formula; space group; case; method; remark; DOS within ~0.2 eV of E_F [states/eV per atom]
Ge2C3; R3m, #160; under 2 GPa; r2SCAN+rVV10; doubtful; 0.150